Computed values

r²SCAN gives Ba2AgZn3 in Fmmm, #69 a per-atom electron population of the occupied Ba(5p) states of 6.0, a centre of gravity of the occupied Ba 5p states with respect to the Fermi energy of -14.05 eV, a per-atom electron population of the occupied Ag(4d) states of 9.9, a centre of gravity of the occupied Ag 4d states with respect to the Fermi energy of -5.03 eV, a per-atom electron population of the occupied Zn(3d) states of 10 and a centre of gravity of the occupied Zn 3d states with respect to the Fermi energy of -7.43 eV.